{"formula": "Be-doped rock-salt MgO (2 Be replacing Mg in 16 formula units)", "case": "one quasi-random cell, (001) film at -1% biaxial strain, space group P1, pseudocubic axes a ≤ b, single domain at 0 K and fixed strain", "xc": "PBEsol", "remark": "not checked against measurements; r2SCAN+rVV10 misses the rise in permittivity seen in real (Be,Mg)O films", "through-thickness large-signal dielectric constant κ for a ±1 MV/cm field swing": 11.0, "out-of-plane polarization change ΔP_⊥ under an applied field of 1 MV/cm [μC cm⁻²]": 0.88, "energy-storage density W at 1 MV/cm normal to the film [J/cm³]": 0.44}
{"formula": "amorphous InGaZnO4", "case": "In atom (with a share of the trapped electrons; neighbours O at 2.16, 2.17, 2.19 and 2.23 Å; nearest metal In at 2.81 Å; 1.52 Å from the defect) at an O vacancy (charge 0; the missing O was bonded to 3 In and 1 Zn; nearest metals In at 1.5 Å, In at 2.0 Å, In at 2.4 Å, Zn at 2.5 Å and Zn at 3.1 Å)", "xc": "r2SCAN", "remark": "such values missed their lab check, which had only other elements; a learned potential made the glass; the sign means little, as η is near 1", "¹¹⁵In C_Q [MHz]": -102, "η (EFG)": 0.91}
{"formula": "wurtzite Al0.75Sc0.25N with Ga on 8.33% of the cation sites", "case": "(0001) film at -1% biaxial strain, one quasi-random Al32Sc12Ga4N48 cell", "xc": "PBEsol", "remark": "the same calculation in r2SCAN+rVV10 missed its lab check", "electromechanical coupling coefficient k_t² [%]": 11.4}
{"formula": "a-SiO2 after densification", "case": "one CH4 molecule, static, min.-energy site, 1 cell, d(center–nearest atom) = 2.45 Å in pristine glass, min. contact d(H···O) = 2.18 Å", "xc": "r2SCAN+rVV10", "remark": "the glass is a bond-switching model", "highest harmonic normal-mode frequency of the gas species with the glass network fixed [cm-1]": 3250, "2nd highest harmonic normal-mode frequency of the gas species with the glass network fixed [cm-1]": 3220, "3rd highest guest harmonic frequency in the frozen-host approximation [cm-1]": 3160, "guest harm. vib. freq. (4th highest, glass fixed) [cm-1]": 3030, "guest harm. vib. freq. (5th highest, glass fixed) [cm-1]": 1570, "guest harm. vib. freq. (6th highest, glass fixed) [cm-1]": 1550}
{"formula": "thermal ALD of Ir on Ir(211) from Ir(C2H4)2Cp, then O3", "case": "doses: 10 Pa for 2 s then 100 Pa for 10 s, with 5 s purges", "xc": "a mean-field microkinetic model on rev-vdW-DF2 (worse than guessing on published processes)", "remark": "this model missed its lab check; every site acts as a step edge in the model; the precursor already loosens a ligand as it lands; the model has no sink for the precursor's carbon, so any that stays limits growth; no sign that the precursor is stable; saturation is unsure, as dense layers rebuild the surface; rests on which adsorbates are assumed to crowd each other; the precursor may go on decomposing, so the real window may end far lower; the film may be impure; near this end, the outcome rests on a by-product's vapour pressure, which is very unsure; near this end, etching may be this functional's error", "top of the ALD temperature window over a 50 to 400 °C sweep [°C]": 375}
{"formula": "a shorted capacitor of tetragonal (P4mm) PbTiO3 (001) between Pt(001) electrodes", "case": "17 cation planes thick, ending in TiO2, fcc Pt strained to fit the film, abrupt single-domain model, with Sn in place of all the outermost cations at its top interface, polarized away from the top interface", "xc": "LDA on r2SCAN+rVV10 geometries", "remark": "the same calculation in HSE06 missed its lab check", "n-type Schottky barrier with polarisation pointing away from the interface [eV]": 0.62, "n-type Schottky barrier with polarisation pointing towards the interface [eV]": 0.30, "p-type Schottky barrier with polarisation pointing away from the interface [eV]": 1.03, "E_F − E_V at the interface that the polarisation points towards [eV]": 1.34}
{"formula": "monoclinic ZrO2", "sg": "P21/c", "case": "Si on Zr's site, charge +1, spin 1/2, about C1 symmetry, nucleus: Zr with 7 O at 2.04 to 2.30 Å, 3.51 Å from the atom with the most spin", "xc": "HSE06", "remark": "the isotropic part lacks core polarization", "b(⁹¹Zr) (axial hf coupling, A∥ = a + 2b) [MHz]": -0.32}
{"formula": "amorphous In-Ga-Zn oxide (In:Ga:Zn = 10:1:1)", "case": "O atom (neighbours Ga at 1.88 Å (which has 4 O), In at 2.19 Å (6 O), In at 2.21 Å (5 O), In at 2.43 Å (5 O); 3.59 Å from the defect) at interstitial H (charge -1; as H on metal; nearest metals In at 1.9 Å, In at 2.2 Å, In at 2.5 Å, In at 3.4 Å and In at 3.6 Å)", "xc": "r2SCAN", "remark": "not checked against measurements; a learned potential made the glass; usually not the lowest form at this charge; includes a lasting rearrangement of the glass; without the cell's charged background, about 0.2 eV higher per unit of positive charge; with the core hole its sign may differ", "initial-state O 1s core-level shift (CLS) from the mean O binding energy in the defect-free film [eV]": -0.12, "initial-state chemical shift of the O 1s XPS binding energy from the same atom's defect-free value [eV]": -0.55}
{"formula": "reactant complex of the gas-phase oxidative addition Rh(MeCp) + HCl → RhH(MeCp)Cl", "case": "spin multiplicity 3", "xc": "PW6B95-D3(BJ)//ωB97X-D3(BJ)", "remark": "not checked against measurements", "enthalpy relative to the separated reactants at 298 K [kJ/mol]": -46.5}
{"formula": "clean Si(111)-2×2 with adatoms", "case": "band of the rock of SiH3 bonded to Si (2 modes per cell) at the reacting site after the step Si2H6(g) → Si2H5* + H* (at an adatom and the nearest rest atom (bare Si and bare Si)), 1.5 nm² cell", "xc": "r2SCAN+rVV10", "remark": "the product may have lower forms", "relative contribution of the named vibration to the band [%]": 57}
{"formula": "ScF3(100) surface at its five-coordinated site", "case": "reaction Sc(HCOO)* + F* + HCOOH(g) → Sc(HCOO)2* + HF(g) at a top Sc atom (originally bonded to 5 F), 1.62 nm² slab cell", "xc": "rev-vdW-DF2//r2SCAN+rVV10", "remark": "not checked against measurements; a state may be metastable", "ΔE_uptake of the ligand [eV]": 0.01}
{"formula": "monoclinic HfO2", "sg": "P21/c", "case": "Ti on Hf's site next to a vacancy of O, charge +2, on the O site with 3 Hf at 2.04 to 2.14 Å", "xc": "r2SCAN", "net Bader charge of one hafnium atom located 4.4 Å from the centre of the defect [e]": 2.65, "net Bader charge of one oxygen atom located 5.2 Å from the centre of the defect [e]": -1.33}
{"formula": "slab model of the monoclinic Hf0.5Zr0.5O2 (001) surface (P21/c, free-standing, 6 cation layers)", "case": "ordering: alternating Hf/Zr planes, added O (as peroxide): 1 per face per cell, cell area: 27 Å²", "xc": "r2SCAN+rVV10", "remark": "not checked against measurements", "mean cation–O bond length for 2-coordinate O on the lower-vacuum-level side [angstrom]": 2.03, "⟨q_Bader⟩ of O bound to 2 cations at the lower-E_vac surface [e]": -1.25, "mean cation–O bond length for 3-coordinate O on the lower-vacuum-level side [angstrom]": 2.05, "⟨q_Bader⟩ of O bound to 3 cations at the lower-E_vac surface [e]": -1.27, "mean cation–O bond length for 4-coordinate O on the lower-vacuum-level side [angstrom]": 2.24, "⟨q_Bader⟩ of O bound to 4 cations at the lower-E_vac surface [e]": -1.36}
{"formula": "S-doped Cu(100) (one substitutional dopant, site 5.4 Å below the surface)", "xc": "rev-vdW-DF2", "Δz of S from the topmost clean-surface atoms (positive outward) [angstrom]": -5.29, "off-center displacement of S [angstrom]": 0.07, "shortest d(S–Cu) [angstrom]": 2.55, "partial charge on S from Bader analysis [e]": -0.63, "largest atomic displacement in the host lattice [angstrom]": 0.09}
{"formula": "cleavage of adsorbed Zn(C2H5)(hfac) into surface-bound Zn(C2H5) and hexafluoroacetylacetonate fragments on Ru(0001)", "case": "hfac: hexafluoroacetylacetonate", "xc": "harmonic transition-state theory on rev-vdW-DF2", "remark": "this method missed its lab check on barriers; the saddle has no imaginary mode on a rigid slab", "log10 of the rate constant of the forward reaction in s⁻¹ at 200 °C": 12.1, "log10 of the rate constant of the forward reaction in s⁻¹ at 300 °C": 12.3, "log10 of the rate constant of the forward reaction in s⁻¹ at 400 °C": 12.4, "log10 of the reverse rate constant in s⁻¹ at 300 °C, per site at unit coverages": 10.9, "log10 γ at 300 °C, γ = reaction probability per gas-surface collision": 0.0}
{"formula": "graphite(0001)", "case": "one impact of a neutral 36 eV Ar atom, incident along the normal, aimed at a point 0.1 Å from the middle of the widest gap between the top atoms, on a line that passes 1.32 Å from C at the top and 1.36 Å from C at the top, slab at 0 K", "xc": "r2SCAN molecular dynamics", "remark": "one trajectory, not a mean", "residual kinetic energy of the retained atoms when the run ends at 198 fs [eV]": 15.37, "increase in potential energy at the end of the 198 fs run [eV]": 9.20, "dissipated energy E_diss from damping that mimics the surrounding solid (end of run, 198 fs) [eV]": 7.43}